First-principles data

At the BLYP level, TiIrO$_{3}$ in R3c shows a density of states within about 0.2 eV of the Fermi level of 0.650 states/eV per atom, a spin polarisation near the Fermi level of 68.24 % and a largest spin moment on one atom of 0.408 μB.

According to GFN1-xTB (tight binding), SnSi$_{9}$ in I-4m2 has a theoretical smallest direct gap of 0.393 eV.

According to BLYP, B2 TiCu in Pm-3m (started as CsCl type) has a density of states within about 0.2 eV of the Fermi level of 1.882 states/eV per atom and a mean Fermi velocity of 1.958 10⁵ m/s.

According to DFT-PBEsol, Mo3ReS8 in #44 (ε_[100] = +1.5%, uniaxial) (remark: doubtful) has a density of states within about 0.4 eV of the Fermi level of 0.255 states/eV per atom.

According to PET-OMAD-S (machine-learned potential), Cu6ZnGe in P-6m2 (+1.6% biaxial strain in the (0001) plane) has an energy relative to the unstrained cell of 4.375 meV/atom and a mean in-plane stress, positive in tension of 3.569 GPa.

According to MACE-MPA-0 (machine-learned potential), Fe$_{2}$Pt$_{3}$Ni$_{3}$ in C2/m has a shear modulus (Hill average) of 74.46 GPa, a Young's modulus (Hill average) of 199.4 GPa, a Poisson's ratio (Hill average) of 0.339, a longitudinal speed of sound in a polycrystal of 4.731 km/s, a transverse speed of sound in a polycrystal of 2.334 km/s and an elastic Debye temperature of 329.6 K.

According to MACE-MPA-0 (machine-learned potential), layered Li$_{2}$MnO$_{3}$ in C2/m (uniaxial ε_[100] = +1.5%, ε$_{⊥}$ = 0) (remark: not the ground state) has an energy relative to the unstrained cell of 1.675 meV/atom and a uniaxial stress, positive in tension of 4.062 GPa.

According to DFT-PBEsol, PbSnTe$_{2}$ in Pmma (under biaxial strain of +0.5% in the (001) plane) has a volume of 33 Å³/atom.

According to LAK, AgCu$_{2}$AuSn$_{2}$ in I4mm (remark: doubtful: it includes the strain energy of another functional's geometry) has an energy of formation of 0.2 eV/atom.

At the PBE+U level, Li$_{2}$CoNiO$_{4}$ in Imma shows a lattice constant a of 5.694 Å, a lattice constant b of 5.746 Å and a lattice constant c of 8.230 Å.

According to SevenNet-0 (machine-learned potential), Ti4MoCN4 in Imm2 has a shear modulus (Hill average) of 119.3 GPa and a Young's modulus (Hill average) of 313.3 GPa.

According to DFT (LDA), B$_{4}$N$_{3}$Sb in Pmm2 has a volume of 13 Å³/atom.

According to DFT-PBE, Co$_{2}$AgCu$_{2}$ in R-3m (+2.4% biaxial strain in (0001), no Poisson relaxation) has a net moment of 0.7 μB/atom.

According to DFT-PBE, LiOsO$_{3}$ in R-3c has a density of states within about 0.2 eV of the Fermi level of 0.548 states/eV per atom.

At the PET-OMat-S (machine-learned potential) level, Al$_{2}$SbAs in R3m (under biaxial strain of -2.4% in the (0001) plane) shows a volume of 26 Å³/atom.

At the SevenNet-l3i5 (machine-learned potential) level, Ni4SiGe3 in Pm (-0.75% biaxial strain in the (010) plane) shows a volume of 13 Å³/atom.

According to PET-MAD-S 1.6 (machine-learned potential), CdSiSb$_{2}$ in P3m1 has an elastic constant C44 of 15.12 GPa, a Poisson's ratio (Hill average) of 0.355, a longitudinal speed of sound in a polycrystal of 3.506 km/s, a transverse speed of sound in a polycrystal of 1.661 km/s and an elastic Debye temperature of 176.9 K.

At the DFT-PBE level, Pt$_{2}$Si$_{3}$ in P6$_{3}$/mmc (under biaxial strain of -1.5% in the (0001) plane) shows a volume of 16 Å³/atom.

According to revPBE, α-Zr in P6$_{3}$/mmc (+0.5% [0001] uniaxial strain) has a theoretical band gap of 0.0 eV. Experiment gives unstrained Zr (hexagonal, P63/mmc) a band gap of 0 eV (a metal, no gap).

According to DFT-PBEsol, GaAl$_{2}$As$_{2}$Bi in P3m1 has a density of states within about 0.2 eV of the Fermi level of 0.048 states/eV per atom, a shear modulus (Hill average) of 30.14 GPa, a Young's modulus (Hill average) of 77.06 GPa, an elastic constant C11 of 101.8 GPa, an elastic constant C12 of 39.33 GPa and an elastic constant C13 of 30.42 GPa.

According to EAM (force field), MgPb in Pmma (-1% uniaxial strain along [010]) (remark: doubtful: it relaxed to a cell whose proportions differ from the given one's by over 8%) has an energy relative to the unstrained cell of 0.297 meV/atom and a uniaxial stress, positive in tension of -0.381 GPa.

According to PBE0, LaTeCl in P4/nmm (-1.2% [110] uniaxial strain) has a theoretical smallest direct gap of 1.758 eV.

At the DFT (r2SCAN) level, Y$_{3}$Si$_{2}$Br in P-3m1 shows a density of states within about 0.2 eV of the Fermi level of 0.256 states/eV per atom.

According to DFT-PBE, MnFe$_{2}$CoNi$_{8}$ in P4mm has a density of states within about 0.4 eV of the Fermi level of 0.844 states/eV per atom, a spin polarisation near the Fermi level of -36.05 % and a largest spin moment on one atom of 3.201 μB.

At the rev-vdW-DF2 level, TiZrTe4 in P2/m (remark: doubtful) shows a density of states within about 0.2 eV of the Fermi level of 0.380 states/eV per atom.

According to DFT-PBEsol, Ba$_{2}$YTaF$_{12}$ in C222 has a volume of 15 Å³/atom.

At the PET-OMat-S (machine-learned potential) level, HfZrCu$_{2}$Si$_{4}$ in P4mm (+2% biaxial strain in (001), no Poisson relaxation) shows an energy relative to the unstrained cell of 12.03 meV/atom and a mean in-plane stress, positive in tension of 5.968 GPa.

At the rev-vdW-DF2 level, Sn4SeS3 in Pm shows a mean distance from the Sn site to its 3 nearest neighbours of 2.712 Å.

According to r2SCAN+D3(BJ), MgCdZn$_{2}$O$_{4}$ in Pm (remark: doubtful: it includes the strain energy of another functional's geometry) has an energy of formation of -1.8 eV/atom.

At the PBE+U level, NaLaCo$_{6}$O$_{8}$ in Pm-3 shows a lattice constant a of 5.729 Å.

At the DFT-PBE level, ZnTe shows an energy of formation of -0.5 eV/atom. When it is measured, the formation enthalpy is -120 kJ/mol (zincblende (B3), 298 K).

According to DFT (r2SCAN), alpha-Bi$_{2}$O$_{3}$ (under biaxial strain of +1.5% in the (010) plane) has a theoretical band gap of 2.7 eV. Experimentally, unstrained Bi2O3 (P21/c) has a band gap of 2.8 eV (approximate).